DFT results

Formula  Symmetry  System  Theory  Remark  net unpaired spin inside the atomic Voronoi polyhedron [electrons]
Si (silicon)  -  Se–vacancy pair (Se_Si–V_Si), charge -1, spin 1/2, about Cs symmetry, nucleus: Si with 4 Si at 2.36 Å, 4.05 Å from the atom with the most spin, mean of 2 alike  PBEsol on HSE06 geometries  not a gapped ground state in this method; sensitive to the k-mesh  0.012
α-quartz silica  -  interstitial H atom (H_i), charge 0, spin 1/2, about C2 symmetry, nucleus: Si with 4 O at 1.61 Å, 2.81 Å from the atom with the most spin, mean of 2 alike  HSE  this charge is never the stable one  -0.001
4H-silicon carbide  P63mc  Cl–H complex (Cl_C–H_i), 4H polytype, charge -1, spin 1/2, on the hexagonal site of C, about C1 symmetry, nucleus: Si with 4 C at 1.89 to 1.91 Å and 1 Si at 2.64 Å, 2.64 Å from the atom with the most spin  DD-PBE0 on HSE06 geometries  -  0.060
monoclinic hafnia  -  C–F complex (C_O–F_O), charge +2, spin 1/2, on the O site with 3 Hf at a mean 2.08 Å and the O site with 3 Hf at a mean 2.08 Å, about C1 symmetry, nucleus: Hf with 7 O at 2.03 to 2.23 Å, 3.14 Å from the atom with the most spin  PBEsol on HSE06 geometries  -  0.013